* CH2C(CH2)C(CH)CH_ads → CH2C(CH2)CCH_ads + CH_ads step on the Ru/Si-terminated surface of CsCl-type RuSi(110): harmonic transition-state theory on RPBE//rev-vdW-DF2 (remark: the surface itself rearranges) log10 of the forward rate constant in s⁻¹ (200 °C) 1.9, log10 of the forward rate constant in s⁻¹ (300 °C) 3.9, log10 of the forward rate constant in s⁻¹ (400 °C) 5.3, log10 of the backward rate constant in s⁻¹ (300 °C, per site at unit coverages) 9.9
* SiH4* + Cl* → SiH3* + HCl* step on the (0001) surface of Ti5Si3 with mixed Si/Ti termination: harmonic transition-state theory on rev-vdW-DF2 (remark: this method missed its lab check on barriers; the program warned about an electronic state) log10 of the forward rate constant in s⁻¹ (200 °C, per site at unit coverages) -18.6, log10 of the forward rate constant in s⁻¹ (300 °C, per site at unit coverages) -12.8, log10 of the forward rate constant in s⁻¹ (400 °C, per site at unit coverages) -8.8, log10 of the backward rate constant in s⁻¹ (300 °C, per site at unit coverages) 8.8